Computed values

Q: What does r²SCAN+SOC give for a neutral Sc vacancy (9-fold site) in Sc5Rh2Au (space group Fmmm) (32-atom cell, from the pure elements) (remark: doubtful: it includes the strain energy of another functional's geometry)?
A: The defect formation enthalpy ΔH_f is 2.19 eV.

Q: What does SevenNet-l3i5 (machine-learned potential) give for a neutral O vacancy in Ti6Sn2O (space group Fm-3m) (36-atom cell, from the pure elements)?
A: The defect formation enthalpy ΔH_f is 6.20 eV.

Q: What does vdW-DF3-opt1 give for a neutral N-site vacancy (VN) (5-fold site) in monoclinic Zr₂N₂O (space group C2/m) (relative to the pure elements, supercell of 30 atoms) (remark: doubtful: it includes the strain energy of another functional's geometry)?
A: The defect formation enthalpy ΔH_f is 3.88 eV.

Task: estimate the SevenNet-0 (machine-learned potential) result for a neutral Ni-site vacancy (VNi) (site 3 of 4) in tetragonal Hf₂Ni₉Sn (space group P4/mmm) (relative to the pure elements, supercell of 48 atoms).
Answer: defect formation enthalpy ΔH_f 1.49 eV

Q: What does MACE-MPA-0 (machine-learned potential) give for a neutral interstitial H atom (Hᵢ) in rhombohedral CoPdGe₄ (space group R3̄m) (relative to the pure elements, supercell of 24 atoms)?
A: The defect formation enthalpy ΔH_f is 0.53 eV.

Task: estimate the TPSS result for a neutral Se-on-Pt antisite defect (SePt) (next to 6 Se) in triclinic Sn₂Pt₂SSe₇ (space group P1) (relative to the pure elements, supercell of 36 atoms) (remark: doubtful: it includes the strain energy of another functional's geometry).
Answer: defect formation enthalpy ΔH_f 1.70 eV

Task: estimate the PBEsol result for a neutral As-on-Mn antisite defect (AsMn) in tetragonal LiMnAs (space group P4/nmm) (relative to the pure elements, supercell of 24 atoms).
Answer: defect formation enthalpy ΔH_f 1.66 eV

Task: estimate the HSE06 result for a neutral Te-site vacancy (VTe) (6-fold site) in triclinic In₂HgTe₂ (space group P1̄) (relative to the pure elements, supercell of 30 atoms) (remark: doubtful: it includes the strain energy of another functional's geometry).
Answer: defect formation enthalpy ΔH_f 1.27 eV

Q: What does r2SCAN give for the neutral Sn self-interstitial (Snᵢ) in orthorhombic Ba₂TiSnO₆ (space group Amm2) (relative to the pure elements, supercell of 30 atoms)?
A: The defect formation enthalpy ΔH_f is 10.06 eV.

Task: estimate the r2SCAN result for a neutral Si-on-Mg antisite defect (SiMg) in tetragonal Mg₂LaSi₂ (space group P4/mmm) (relative to the pure elements, supercell of 40 atoms).
Answer: defect formation enthalpy ΔH_f 1.23 eV

Task: estimate the HSE06 result for a neutral P-site vacancy (VP) (site 3 of 4) in triclinic InGa₆P₇ (space group P1) (relative to the pure elements, supercell of 28 atoms) (remark: doubtful: it includes the strain energy of another functional's geometry).
Answer: defect formation enthalpy ΔH_f 4.08 eV

Task: estimate the HSE06 result for a neutral Rb-site vacancy (VRb) in tetragonal FrRb₂TaTe₄ (space group I4̄2m) (relative to the pure elements, supercell of 32 atoms) (remark: doubtful: it includes the strain energy of another functional's geometry).
Answer: defect formation enthalpy ΔH_f 3.08 eV

Q: What does r2SCAN give for a neutral N-site vacancy (VN) (site 2 of 4) in monoclinic W₂N₃ (space group Cm) (30-atom host supercell, W-rich regime)?
A: The defect formation enthalpy ΔH_f is 1.82 eV.

Q: What does mBEEF give for a neutral Ni-site vacancy (VNi) in cubic TiPdNiAl (space group F4̄3m) (relative to the pure elements, supercell of 32 atoms)?
A: The defect formation enthalpy ΔH_f is 1.33 eV.

Q: What does PBEsol give for a neutral Y-site vacancy (VY) (next to 3 C) in monoclinic Y₆C₂N (space group C2/m) (relative to the pure elements, supercell of 36 atoms)?
A: The defect formation enthalpy ΔH_f is 3.60 eV.

Q: What does MACE-MPA-0 (machine-learned potential) give for a neutral P-site vacancy (VP) (site 1 of 3) in rhombohedral In₈P₃As₅ (space group R3m) (relative to the pure elements, supercell of 48 atoms)?
A: The defect formation enthalpy ΔH_f is 1.93 eV.

Task: estimate the PET-OMat-S (machine-learned potential) result for a neutral Fe vacancy (next to 8 Fe) in Fe11Ge5 (space group Pm-3m) (32-atom cell, Ge-rich).
Answer: defect formation enthalpy ΔH_f 1.45 eV

Task: estimate the HSE06 result for a neutral Ni interstitial in Y4Ni3Bi8 (space group P-4m2) (30-atom cell, from the pure elements) (remark: doubtful: it includes the strain energy of another functional's geometry).
Answer: defect formation enthalpy ΔH_f -0.31 eV

Q: What does AM05 give for a neutral Fe-site vacancy (VFe) in cubic WFe₄Zn (space group F4̄3m) (relative to the pure elements, supercell of 24 atoms) (remark: doubtful: it includes the strain energy of another functional's geometry)?
A: The defect formation enthalpy ΔH_f is 2.49 eV.

Task: estimate the r2SCAN result for a neutral Te-on-Se antisite defect (TeSe) (site 1 of 2) in monoclinic Zn₆S₃Se₂Te (space group Cm) (relative to the pure elements, supercell of 36 atoms).
Answer: defect formation enthalpy ΔH_f 0.84 eV

Q: What does r²SCAN+D3(BJ)-ATM give for a neutral B interstitial in LaY2InO (space group P4/mmm) (30-atom cell, from the pure elements)?
A: The defect formation enthalpy ΔH_f is 0.35 eV.

Q: What does r2SCAN give for a neutral Sn-site vacancy (VSn) (site 1 of 3) in orthorhombic La₂Pt₃IrSn₄ (space group C222) (relative to the pure elements, supercell of 30 atoms)?
A: The defect formation enthalpy ΔH_f is 1.94 eV.

Task: estimate the MACE-MPA-0 (machine-learned potential) result for a neutral P-site vacancy (VP) (site 3 of 4) in monoclinic Ga₅Al₃N₄P₄ (space group Pm) (relative to the pure elements, supercell of 32 atoms).
Answer: defect formation enthalpy ΔH_f 1.31 eV

Task: estimate the PET-MAD-S 1.6 (machine-learned potential) result for a neutral Sn vacancy (next to 2 S and 4 Te) in HfSnS2Te2 (space group Cm) (36-atom cell, from the pure elements).
Answer: defect formation enthalpy ΔH_f 1.91 eV

Q: What does PBEsol give for a neutral Pt vacancy (site 1 of 2) in Nb5Pt4Cu (space group P4/mmm) (40-atom cell, from the pure elements)?
A: The defect formation enthalpy ΔH_f is 3.67 eV.

Task: estimate the HSE06 result for a neutral Cd-site vacancy (VCd) (site 3 of 3) in monoclinic MgCd₃Zn₂O₆ (space group Pm) (relative to the pure elements, supercell of 24 atoms) (remark: doubtful: it includes the strain energy of another functional's geometry).
Answer: defect formation enthalpy ΔH_f 5.34 eV

Task: estimate the GAM result for a neutral As interstitial in TlMnAsI6 (space group P312) (27-atom cell, from the pure elements) (remark: doubtful: it includes the strain energy of another functional's geometry).
Answer: defect formation enthalpy ΔH_f 1.22 eV

Task: estimate the BEEF-vdW result for a neutral As-on-Pd antisite in Sc5Pd2As (space group Fmmm) (32-atom cell, from the pure elements) (remark: doubtful: it includes the strain energy of another functional's geometry).
Answer: defect formation enthalpy ΔH_f -0.66 eV

Task: estimate the PET-MAD-S 1.6 (machine-learned potential) result for a neutral La-site vacancy (VLa) in tetragonal LaRu₂GeSi (space group I4mm) (relative to the pure elements, supercell of 25 atoms).
Answer: defect formation enthalpy ΔH_f 4.70 eV

Task: estimate the PBEsol result for a neutral Co-on-Ga antisite defect (CoGa) in rhombohedral Co₃Ga₃Ge (space group R3̄m) (relative to the pure elements, supercell of 28 atoms).
Answer: defect formation enthalpy ΔH_f 0.88 eV

Q: What does r2SCAN give for a neutral Ga-site vacancy (VGa) (site 2 of 3) in orthorhombic In₂Ga₅As₂Sb₅ (space group Imm2) (relative to the pure elements, supercell of 28 atoms) (remark: doubtful)?
A: The defect formation enthalpy ΔH_f is 2.88 eV.

Q: What does PBEsol give for a neutral In-on-Pd antisite defect (InPd) (site 4 of 4) in tetragonal Pd₉In₂Sb (space group P4/mmm) (relative to the pure elements, supercell of 24 atoms)?
A: The defect formation enthalpy ΔH_f is -0.28 eV.